Calculated properties

With PET-OMAD-S (machine-learned potential), we obtain for AlGa3PAs3 (space group Pmm2) (+3% (001) biaxial strain) a total energy per atom referenced to zero strain of 11.95 meV/atom and an average in-plane stress (tensile positive) of 2.802 GPa.
With PET-MAD-S 1.6+D3(BJ) (machine-learned potential), we obtain for delafossite CuYO2 (space group R-3m) (uniaxial [11-20] strain of +2%, laterally clamped) a total energy per atom referenced to zero strain of 3.520 meV/atom and a stress along the uniaxial loading direction (positive for tension) of 3.716 GPa.
Calculations on TiZrBa2O6 (space group Fm-3m) (-0.75% strain applied along the [111] axis) with r²SCAN yield a total energy per atom referenced to zero strain of 0.652 meV/atom and a stress along the uniaxial loading direction (positive for tension) of -2.032 GPa.
Calculations on Hf2SnSSe5 (space group Cm) (+2% uniaxial strain along [010]) with PET-OMat-S+D3(BJ) (machine-learned potential) yield a total energy per atom referenced to zero strain of 2.773 meV/atom and a stress along the uniaxial loading direction (positive for tension) of 1.796 GPa.
Calculations on GaAl2B2N5 (space group R3m) (-1.5% biaxial strain in the (0001) plane) with r²SCAN yield a total energy per atom referenced to zero strain of 7.432 meV/atom and an average in-plane stress (tensile positive) of -8.761 GPa.
Calculations on gamma-TeO2 (space group P2_12_12_1) (uniaxial [100] strain of -3.6%, laterally clamped) with r²SCAN yield a total energy per atom referenced to zero strain of 4.111 meV/atom and a stress along the uniaxial loading direction (positive for tension) of -2.374 GPa.
Calculations on NaCl-type CdS (-0.5% strain applied along the [111] axis) with r²SCAN yield a total energy per atom referenced to zero strain of 0.218 meV/atom and a stress along the uniaxial loading direction (positive for tension) of -0.480 GPa.
Calculations on SnGe (space group P-3m1) (+0.8% biaxial strain in the (0001) plane) with GFN1-xTB (tight binding) yield a total energy per atom referenced to zero strain of 0.988 meV/atom and an average in-plane stress (tensile positive) of 0.665 GPa.
Calculations on beta-Al2TiO5 (space group Cmcm) (+2% uniaxial strain along [001]) with GGA-PBEsol yield a total energy per atom referenced to zero strain of 2.738 meV/atom and a stress along the uniaxial loading direction (positive for tension) of 4.173 GPa.
Calculations on BaCO3 (space group R3m) (-0.5% biaxial strain in the (0001) plane) with r2SCAN+rVV10 (remark: doubtful: it relaxed to a cell whose proportions differ from the given one's by over 8%) yield a total energy per atom referenced to zero strain of 0.192 meV/atom and an average in-plane stress (tensile positive) of -0.476 GPa.
Calculations on SnAgSb (space group F-43m) (+0.75% strain applied along the [001] axis) with PET-OMat-S+D3(BJ) (machine-learned potential) yield a total energy per atom referenced to zero strain of 0.226 meV/atom and a stress along the uniaxial loading direction (positive for tension) of 0.362 GPa.
With r²SCAN, we obtain for Hg3Mg2Se3Te2 (space group R3m) (-3% (0001) biaxial strain) a total energy per atom referenced to zero strain of 13.63 meV/atom and an average in-plane stress (tensile positive) of -2.405 GPa.
Calculations on BaSe2S (space group P-42_1m) (-2% strain applied along the [100] axis) with mBEEF yield a total energy per atom referenced to zero strain of 0.903 meV/atom and a stress along the uniaxial loading direction (positive for tension) of -0.512 GPa.
Calculations on Bi2O2Se (space group I4/mmm) (shear strain of +3.6% between the [100] and [001] directions) with GGA-PBEsol yield a total energy per atom referenced to zero strain of 1.482 meV/atom and a shear stress of 0.738 GPa.
With MACE-MPA-0 (machine-learned potential), we obtain for Ge3Si6C (space group Cm) (+3% uniaxial strain along [001]) a total energy per atom referenced to zero strain of 7.201 meV/atom and a stress along the uniaxial loading direction (positive for tension) of 3.995 GPa.
Calculations on Cs4Cu4Te3Se (space group Cm) (-1.5% uniaxial strain along [100]) with PET-OMAD-S (machine-learned potential) yield a total energy per atom referenced to zero strain of 0.448 meV/atom and a stress along the uniaxial loading direction (positive for tension) of -0.233 GPa.